First-principles data

When a C dangling bond (backed by three Si, a C adatom over a second-layer C) with added H near the interface of SiO2 on the polar faces of 4H-SiC (0.4 Å into the amorphous SiO2 from interface 1, the Si face, (0001), of 4H-SiC against SiO2) is calculated with HISS (remark: one site in one model; a lower structure may be missing; the defect moves or rebonds away from this site; the same calculation in HSE06 missed its lab check), the thermodynamic transition level ε(+2/0) relative to the 4H-SiC valence band maximum is 0.85 eV.